Computed values

Q: What does r²SCAN give for Au$_2$Pd$_8$Te (C2/m)?
A: The theoretical E$_{gap}$ is 0.00 eV.

Task: estimate the r²SCAN result for YbSr$_4$F$_{10}$ (I4/mmm).
Answer: ε$_2$^inter(3 eV) 0.00 and ε$_2$^inter(5 eV) 0.10